## zinc-blende GaAs [F-43m], diffusion of the Be_Ga-Vac_Ga complex, q=-4
HSE06 results
remark: The guest and the vacancy have formal charges of one sign, so they may repel, and be kept together only by the definition
migration barrier (in all three dimensions): 2.11 eV
top of the highest hop in which the guest moves: 2.11 eV

## wurtzite GaP, O dopant on a P site (OP)
r2SCAN with HSE06 band edges results
zero phonon line (hole capture at charge 0): 1.16 eV
relaxation energy (hole capture at charge 0): 0.12 eV
emission peak if radiative (hole capture at charge 0): 1.04 eV
emission width at 300 K (hole capture at charge 0): 0.18 eV